Within DFT-LDA, CsGeI3 (Pnma) (remark: doubtful: it includes the strain energy of another functional's geometry) is found to have a total energy with respect to the P4/mbm structure of -2.82 meV per atom.